DFT results

According to SevenNet-l3i5 (machine-learned potential), TiCo<sub>4</sub>Pt [#216] (-1.5% biaxial strain in the (111) plane, other dimensions held) has an energy relative to the unstrained cell of 3.300 meV/atom and a mean in-plane stress, positive in tension of -5.840 GPa.
At the r2SCAN+rVV10 level, Sn<sub>2</sub>ZnCdTe<sub>4</sub> [#156] (+2% biaxial strain in the (0001) plane, other dimensions held) shows an energy relative to the unstrained cell of 5.460 meV/atom and a mean in-plane stress, positive in tension of 1.303 GPa.
According to GFN1-xTB (tight binding), ordered Sn<sub>0.5</sub>Si<sub>0.375</sub>Ge<sub>0.125</sub> [#156] (+1.5% biaxial strain in the (0001) plane) has an energy relative to the unstrained cell of 3.780 meV/atom and a mean in-plane stress, positive in tension of 1.066 GPa.
According to r²SCAN, BaCa<sub>2</sub>GaO<sub>4</sub>F [#140] (-1% biaxial strain in the (001) plane) has an energy relative to the unstrained cell of 2.189 meV/atom and a mean in-plane stress, positive in tension of -2.244 GPa.
At the PBEsol level, Sn4Ge4SeSTe6 [P-1] (ε_biax = +2.4% in the (001) plane) shows an energy relative to the unstrained cell of 9.980 meV/atom and a mean in-plane stress, positive in tension of 2.454 GPa.
At the PET-OMAD-S+D3(BJ) (machine-learned potential) level, GaAl<sub>5</sub>P<sub>4</sub>As<sub>2</sub> [#8] (+1% biaxial strain in the (001) plane) shows an energy relative to the unstrained cell of 1.755 meV/atom and a mean in-plane stress, positive in tension of 1.344 GPa.
According to r²SCAN, Pd8Sn3 [C2/m] (+3% uniaxial strain along [100]) has an energy relative to the unstrained cell of 3.026 meV/atom and a uniaxial stress, positive in tension of 2.050 GPa.
At the PET-OMat-S (machine-learned potential) level, CuGa<sub>4</sub>AlTe<sub>8</sub> [#111] (+1.5% uniaxial strain along [001]) shows an energy relative to the unstrained cell of 0.706 meV/atom and a uniaxial stress, positive in tension of 0.486 GPa.
According to PBEsol, CrInTe<sub>4</sub> [#10] (-4.5% uniaxial strain along [010]) (remark: doubtful) has an energy relative to the unstrained cell of 7.745 meV/atom.
According to r²SCAN, Sn4PbSe5 [I4/m] (+2.4% uniaxial strain along [100]) has an energy relative to the unstrained cell of 4.320 meV/atom and a uniaxial stress, positive in tension of 2.081 GPa.
According to r²SCAN, BaCaRh<sub>4</sub>In<sub>2</sub> [#10] (+3.6% biaxial strain in the (001) plane, other dimensions held) (remark: doubtful) has an energy relative to the unstrained cell of 27.52 meV/atom.
At the Stillinger-Weber (force field) level, ordered Cd<sub>0.8</sub>Zn<sub>0.2</sub>Se [#82] (-2.4% biaxial strain in the (001) plane) shows an energy relative to the unstrained cell of 9.437 meV/atom and a mean in-plane stress, positive in tension of -2.406 GPa.
According to PBEsol, GaNbO<sub>4</sub> [#12] (-0.75% uniaxial strain along [100]) has an energy relative to the unstrained cell of 0.390 meV/atom and a uniaxial stress, positive in tension of -1.284 GPa.
At the SevenNet-l3i5 (machine-learned potential) level, CrMoCN [#156] (-1% biaxial strain in the (0001) plane) shows an energy relative to the unstrained cell of 4.060 meV/atom and a mean in-plane stress, positive in tension of -6.836 GPa.
According to PBEsol, C13H11Br2N2Sb [Cm] (+1% biaxial strain in the (001) plane) has an energy relative to the unstrained cell of 0.083 meV/atom and a mean in-plane stress, positive in tension of 0.074 GPa.
At the PBEsol level, NbAs2 [C2/m] (-1.2% biaxial strain in the (001) plane) shows an energy relative to the unstrained cell of 5.125 meV/atom and a mean in-plane stress, positive in tension of -3.779 GPa.
According to PET-OMat-S (machine-learned potential), TaTiIr<sub>10</sub> [#47] (+2% biaxial strain in the (001) plane) has an energy relative to the unstrained cell of 17.91 meV/atom and a mean in-plane stress, positive in tension of 9.336 GPa.
At the SevenNet-l3i5 (machine-learned potential) level, Mn<sub>3</sub>Ge [#221] (+3% shear strain between [001] and [110]) shows an energy relative to the unstrained cell of 3.334 meV/atom and a shear stress of 2.906 GPa.
At the r²SCAN level, Ag<sub>7</sub>Cu [#166] (-1% biaxial strain in the (0001) plane) (remark: doubtful) shows an energy relative to the unstrained cell of 2.071 meV/atom.
According to PET-OMAD-S (machine-learned potential), Pb<sub>3</sub>Si<sub>13</sub> [#160] (-1.5% uniaxial strain along [0001]) has an energy relative to the unstrained cell of 1.657 meV/atom and a uniaxial stress, positive in tension of -1.563 GPa.
At the PBEsol level, LaLuO<sub>3</sub> [#156] (+0.8% biaxial strain in the (11-20) plane) shows an energy relative to the unstrained cell of 0.703 meV/atom and a mean in-plane stress, positive in tension of 1.150 GPa.
At the rigid-ion Morse (force field) level, Li<sub>10</sub>Zn<sub>4</sub>O<sub>9</sub> [#137] (+1.5% biaxial strain in the (001) plane, other dimensions held) shows an energy relative to the unstrained cell of 3.611 meV/atom and a mean in-plane stress, positive in tension of 3.861 GPa.
According to r²SCAN, rock-salt ScN [Fm-3m] (-0.5% biaxial strain in the (001) plane) has an energy relative to the unstrained cell of 0.974 meV/atom and a mean in-plane stress, positive in tension of -2.407 GPa.
According to LDA, AgCuCdSiTe4 [I-4] (-0.8% biaxial strain in the (001) plane) has an energy relative to the unstrained cell of 0.679 meV/atom and a mean in-plane stress, positive in tension of -0.471 GPa.